Computed values

We ran PBEsol+D3(BJ) on orthorhombic Ga$_{3}$AlPAs$_{3}$ in Pmm2, no. 25 (+3% uniaxial strain parallel to [100]) and found that its cell volume per atom is 22.1 Å³/atom.
We ran HSE06 on orthorhombic RbZnAuTe$_{2}$ in Cmme, no. 67 (-2.4% biaxial strain parallel to (010)) and found that its calculated lowest direct bandgap is 2.575 eV, its strain energy E$_{s}$ is 3.941 meV per atom and its mean in-plane stress (negative in compression) is -0.754 GPa.
When In4NSb3 in P3m1 is calculated with PBEsol, the density of states within about 0.2 eV of the Fermi energy is 0.218 states/eV per atom.
We ran PET-OMat-S (machine-learned potential) on tetragonal YTi$_{2}$BiO$_{6}$ in I4mm, no. 107 and found that its bulk modulus is 88 GPa.
When tetragonal Pb$_{2}$ZnGe$_{2}$O$_{7}$ in P$\bar{4}$2$_{1}$m, no. 113 (at a pressure of 9 GPa) is calculated with r²SCAN, the relative volume variation is -9.620 %.
When tetragonal SrNi$_{2}$P$_{2}$ in I4/mmm, no. 139 is calculated with HSE06, the cell volume per atom is 16.7 Å³/atom.
We ran HSEsol on monoclinic Sc$_{2}$In$_{2}$Se$_{3}$Te$_{3}$ in Pm, no. 6 (at a pressure of 4 GPa) and found that its calculated band-gap energy is 0.00 eV.
We ran r²SCAN on tetragonal ZrMoSi in I4/mmm, no. 139 and found that its density of states within about 0.2 eV of the Fermi energy is 0.487 states/eV per atom and its structural energy difference relative to the Pnma form is 82.93 meV per atom.
When orthorhombic Fe$_{2}$AuNi$_{4}$ in Imm2, no. 44 is calculated with EAM (force field), the softest optical mode frequency at q = 0 (negative if unstable) is 51.53 cm-1.
We ran PBEsol on CuAu-ordered InGaP$_{2}$ in P$\bar{4}$m2, no. 115 (+2.4% biaxial (001) strain at constant perpendicular cell length) and found that its ⟨d$_{NN}$⟩ is 2.457 Å, its minimum distance from Ga to its nearest neighbors is 2.424 Å and its longest Ga bond length in the first coordination shell is 2.424 Å.
When trigonal Cd$_{3}$Be$_{5}$S$_{4}$Se$_{4}$ in P3m1, no. 156 (at a pressure of 4 GPa) is calculated with MACE-MPA-0 (machine-learned potential), the cell volume per atom is 18.9 Å³/atom.
When trigonal Ga$_{6}$Se$_{5}$S in P3m1, no. 156 is calculated with r2SCAN+D3(BJ), the calculated density is 4.886 g/cm3, the ⟨d$_{NN}$⟩ is 2.428 Å, the lattice parameter a is 3.726 Å, the lattice parameter c is 23.89 Å and the average nearest-neighbor distance at the 4-coordinate Ga site is 2.434 Å.